According to DFT (LDA), LuTaN2O [Fmm2] (remark: doubtful) has an orientationally averaged effective hole mass (harmonic average) of 0.478 m₀.
At the PBEsol+D3(BJ) level, In₂SSe₂ [No. 8] shows an orientationally averaged effective hole mass (harmonic average) of 0.728 m₀.
At the DFT-PBEsol level, half-Heusler FeSbTa [No. 216] shows an orientationally averaged effective hole mass (harmonic average) of 0.927 m₀, a polycrystalline shear modulus in the Voigt-Reuss-Hill approximation of 95.82 GPa, a VRH Young's modulus of 246.7 GPa, a C11 of 357.4 GPa and a C12 of 111.2 GPa.
According to DFT-PBEsol, the yttrium aluminum vanadium oxide YAlV₂O₈ [No. 82] has an orientationally averaged effective hole mass (harmonic average) of 1.641 m₀.
At the DFT-r2SCAN level, Ag2CdSiTe4 [I-42m] shows an orientationally averaged effective hole mass (harmonic average) of 0.206 m₀.
At the DFT-r2SCAN level, ordered CaInI₂.₅Cl₀.₅ [No. 38] shows an orientationally averaged effective hole mass (harmonic average) of 1.386 m₀, a highest Γ-point phonon frequency of the simulation cell of 229.4 cm⁻¹ and a ΔE_mix vs. Cmcm CaInCl₃ and Cmcm CaInI₃ of -3.622 meV/atom.
At the DFT (LDA) level, the potassium bismuth selenide KBiSe₂ [No. 160] shows an orientationally averaged effective hole mass (harmonic average) of 1.124 m₀.
According to DFT-r2SCAN, BeNa2SnS4 [I-4] has an orientationally averaged effective hole mass (harmonic average) of 0.685 m₀.